Computed values

decomposition of surface-bound CCCHCHCCHO to surface-bound CCCHCHCCO and hydrogen adatom on Mo(111) by optB88-vdW//rev-vdW-DF2 (remark: the same calculation in rev-vdW-DF2 missed its lab check) -> reaction barrier measured from the adsorbed reactant 0.47 eV
decomposition of surface-bound CH2CO to surface-bound CH2C and oxygen adatom on Ru(0001) by rev-vdW-DF2 (remark: this method missed its lab check) -> reaction barrier measured from the adsorbed reactant 1.00 eV, saddle-point energy with respect to the gaseous reactant -1.09 eV
the reaction Ta(CH3)3Cl2* → Ta(CH3)2Cl2* + CH3* on Al-terminated Al3Ta(110) by rev-vdW-DF2 (remark: this method missed its lab check; an adsorbed state has a lower form, perhaps behind a barrier; DFT didn't follow the whole path) -> reaction barrier measured from the adsorbed reactant 0.34 eV
decomposition of surface-bound HCO to surface-bound CH and oxygen adatom on Ir(111) by rev-vdW-DF2 (remark: this method missed its lab check) -> reaction barrier measured from the adsorbed reactant 1.42 eV
decomposition of Si3H8* to SiH3SiH2* + SiH3* on the Si-terminated (10-11) facet of hexagonal-phase MoSi2 by RPBE//rev-vdW-DF2 (remark: a lower path, on which other bonds change too, may exist; further bonds break past the saddle; the reactant is unbound in this method, so this means little) -> reaction barrier measured from the adsorbed reactant 1.34 eV
Ru(CO)5* → Ru(CO)4* + CO* on Ru/Si-terminated RuSi(110) with the CsCl structure by r2SCAN+rVV10//rev-vdW-DF2 (remark: the same calculation in rev-vdW-DF2 missed its lab check; it probably has a faster way to split; further bonds break past the saddle) -> reaction barrier measured from the adsorbed reactant 0.21 eV, saddle-point energy with respect to the gaseous reactant -2.00 eV
the reaction TiCpCl2* → TiCl2* + (Cp)* on Si-terminated C54-TiSi2(111) by rev-vdW-DF2 (remark: this method missed its lab check; the saddle is mainly another motion than the bond's breaking) -> reaction barrier measured from the adsorbed reactant 1.05 eV
carbon-depositing step CCHC* → CHC* + C* on the (111) face of rhodium by optB88-vdW//rev-vdW-DF2 (remark: the same calculation in rev-vdW-DF2 missed its lab check) -> reaction barrier measured from the adsorbed reactant 1.13 eV
dissociation of adsorbed Al(CH2CHCH2)(N(CH3)2) into adsorbed Al(CH2CHCH2) and adsorbed N(CH3)2 on Al/Ir-terminated IrAl(110) by rev-vdW-DF2 (remark: this method missed its lab check) -> reaction barrier measured from the adsorbed reactant 1.10 eV